{"formula": "CH3-terminated amorphous SiO2 (4.1 Si-CH3 nm⁻²)", "case": "O atom (in a molecule with no bond to the surface; bonded to C and Si; one of 4 alike) of intact adsorbed Si(OEt)4, coverage 0.69 per nm²", "xc": "HSE06 ΔSCF on r2SCAN+rVV10 geometries", "remark": "its lab check passed, but had no case like this; one small patch, and a learned potential made the glass", "O 1s XPS binding energy referred to the vacuum level of the surface before adsorption and calibrated to a single measured peak [eV]": 536.73, "O 1s relative binding energy (substrate line set to zero) [eV]": -0.55}